Calculated properties

rev-vdW-DF2 run on clean copper (111) surface, ordered monolayer of the phosphonic acid C6H7O3P (R-PO(OH)2 → RPO3* + H2, R = phenyl), areal density 5.21 nm⁻², 2-molecule supercell (remark: not checked against measurements; includes a rearrangement of the surface; without spin, though the layer may be magnetic) finished: grafting energy per molecule from the vapour onto the ungrafted surface (favourable when negative) = -0.17 eV, areal reaction energy ΔE/A (uncoated surface and gas as reference, ΔE < 0 favorable) = -0.9 eV/nm²